PBEsol predicts that CdZnAs<sub>2</sub>O<sub>7</sub> (Cc) has a hole mass (harmonic mean over directions) of 1.544 m_e, a shear modulus (Hill average) of 29.33 GPa, a Young's modulus (Hill average) of 79.75 GPa, a highest zone-centre vibration of the computed cell of 912.0 cm⁻¹, a Poisson's ratio (Hill average) of 0.359 and a longitudinal speed of sound in a polycrystal of 5.077 km/s.
LDA gives Cd2Pb2SeTe3 (R3m) a hole mass (harmonic mean over directions) of 0.538 m_e.
r2SCAN+rVV10 predicts that SnPb<sub>5</sub>Te<sub>6</sub> (C2/m) has a hole mass (harmonic mean over directions) of 0.103 m_e.
PBEsol gives PtSe6Br2 (P-1) a hole mass (harmonic mean over directions) of 0.823 m_e.
PBEsol predicts that KTlZn2F6 (Fm-3m) (remark: doubtful) has a hole mass (harmonic mean over directions) of 1.389 m_e.
r2SCAN predicts that Ca<sub>3</sub>SbBr<sub>3</sub> (Pm-3m) has a hole mass (harmonic mean over directions) of 0.371 m_e.
r2SCAN+D3(BJ) predicts that At<sub>2</sub>I (C2) has a hole mass (harmonic mean over directions) of 1.455 m_e, a shear modulus (Hill average) of 4.58 GPa, a Young's modulus (Hill average) of 12.01 GPa and a Poisson's ratio (Hill average) of 0.311.
PBEsol gives SrPbHgO2ICl (Cm) (remark: doubtful) a hole mass (harmonic mean over directions) of 0.883 m_e.
r2SCAN+D3(BJ) gives YLiSTe (R-3m) a hole mass (harmonic mean over directions) of 0.634 m_e.
r2SCAN gives ordered Si<sub>0.75</sub>Ge<sub>0.25</sub>N (Pm) a hole mass (harmonic mean over directions) of 0.420 m_e, a highest zone-centre vibration of the computed cell of 989.6 cm⁻¹ and an energy of mixing from SiN and GeN in the Pnnm structure of 4.048 meV/atom.
r2SCAN gives Sn<sub>3</sub>MgPb<sub>2</sub>Se<sub>6</sub> (C2/m) a hole mass (harmonic mean over directions) of 0.207 m_e.
r2SCAN predicts that ScGe2SbS5 (Cm) has a hole mass (harmonic mean over directions) of 0.277 m_e.
GLLB-SC predicts that SnGa<sub>2</sub>MgN<sub>4</sub> (I-42m) has a hole mass (harmonic mean over directions) of 0.464 m_e.
PBEsol gives Nb<sub>2</sub>InLuO<sub>8</sub> (Cm) a hole mass (harmonic mean over directions) of 3.466 m_e, a shear modulus (Hill average) of 42.99 GPa, a Young's modulus (Hill average) of 118.2 GPa, a Poisson's ratio (Hill average) of 0.374 and a longitudinal speed of sound in a polycrystal of 6.083 km/s.
TASK gives BeMg<sub>2</sub>P<sub>2</sub> (P3m1) (remark: doubtful) a hole mass (harmonic mean over directions) of 0.489 m_e.
r2SCAN+D3(BJ)-ATM gives GaAgCsFrF<sub>6</sub> (F-43m) (remark: doubtful) a hole mass (harmonic mean over directions) of 2.444 m_e.
r2SCAN+D3(BJ)-ATM gives BaMgLi2V2O8 (P-3) (remark: doubtful) a hole mass (harmonic mean over directions) of 2.991 m_e.
MS1 predicts that Mg<sub>2</sub>Ge<sub>2</sub>P<sub>3</sub>Sb (C2) has a hole mass (harmonic mean over directions) of 0.278 m_e.
r2SCAN predicts that SrInP (P3m1) has a hole mass (harmonic mean over directions) of 0.228 m_e.
r2SCAN predicts that TlCaSbBr<sub>6</sub> (P312) has a hole mass (harmonic mean over directions) of 1.324 m_e and a highest zone-centre vibration of the computed cell of 203.6 cm⁻¹.
rVV10 gives TiZrHf<sub>2</sub>S<sub>4</sub>Se<sub>4</sub> (P1) (remark: doubtful: the gap is so narrow that the bands may be inverted) a hole mass (harmonic mean over directions) of 0.253 m_e.
r2SCAN+rVV10 gives MnCaTe<sub>2</sub>O<sub>8</sub> (C2/m) a hole mass (harmonic mean over directions) of 0.450 m_e and a largest spin moment on one atom of 2.597 μB.
N12 gives CaZnSbH (R-3m) a hole mass (harmonic mean over directions) of 0.162 m_e.
mBJ predicts that Lu<sub>2</sub>Ba<sub>2</sub>O<sub>5</sub> (P4/mmm) has a hole mass (harmonic mean over directions) of 2.059 m_e.
PBEsol predicts that Sr<sub>2</sub>BaO<sub>3</sub> (P-3m1) (remark: doubtful) has a hole mass (harmonic mean over directions) of 1.077 m_e.
r2SCAN gives NaAg3Sr2S4 (Cm) a hole mass (harmonic mean over directions) of 0.555 m_e and a highest zone-centre vibration of the computed cell of 271.6 cm⁻¹.
r2SCAN+D4 predicts that Cu<sub>2</sub>CaSiTe<sub>4</sub> (I-42m) has a hole mass (harmonic mean over directions) of 0.510 m_e.
PBEsol gives AgHgBiF6 (P3) (remark: doubtful) a hole mass (harmonic mean over directions) of 6.316 m_e.
MVS gives GaHg<sub>2</sub>CuSe<sub>2</sub>S<sub>2</sub> (P1) a hole mass (harmonic mean over directions) of 0.356 m_e.
PBEsol gives Hg<sub>3</sub>SnS<sub>4</sub> (P-43m) (remark: doubtful: the gap is so narrow that the bands may be inverted) a hole mass (harmonic mean over directions) of 0.893 m_e.
HISS gives LiFeCl4 (I-4) (remark: doubtful: it relaxed to a cell whose proportions differ from the given one's by over 8%) a hole mass (harmonic mean over directions) of 1.884 m_e, a shear modulus (Hill average) of 2.41 GPa, a Young's modulus (Hill average) of 5.87 GPa, an elastic constant C11 of 5.86 GPa, an elastic constant C12 of 0.30 GPa and an elastic constant C13 of 3.79 GPa.
LDA+U gives TiSiO4 (Cmmm) a hole mass (harmonic mean over directions) of 1.713 m_e.